[PBEsol ΔSCF on r2SCAN+rVV10 geometries] clean c-TaN(100) with a distorted structure, surface Ta atom (bonded to 4 N, and to C of the adsorbate; 0.7 Å below the adsorbate-free surface's top heavy atom; one of 2 alike) beside reacted CF2 (split into C (on N and Ta) and 2 × F (on Ta)), at a coverage of 0.65/nm² (remark: its lab check passed, but had no case like this; the thin slab distorts; the surface is metastable, as it has a lower form; the slab is probably too thin, so it may be 0.4 eV off; its calibration, in a metal, may not carry over; other products may be lower): Ta 4f7/2 core-level binding energy relative to E_F (calibrated against one experimental peak) = 23.45 eV
[PBEsol ΔSCF on r2SCAN+rVV10 geometries] uncovered (110) face of tantalum, surface Ta atom (bonded to 10 Ta, and to Si of the adsorbate; level with the adsorbate-free surface's top heavy atom) beside reacted SiH3(NiPr2) (split into C6H14NSi (on Ta) and 3 × H (on Ta)), at a coverage of 0.81/nm² (remark: its lab check passed, but had no case like this; other products may be lower): Ta 4f7/2 core-level binding energy relative to E_F (calibrated against one experimental peak) = 21.67 eV, ΔBE(Ta 4f7/2) vs. the substrate peak = 0.10 eV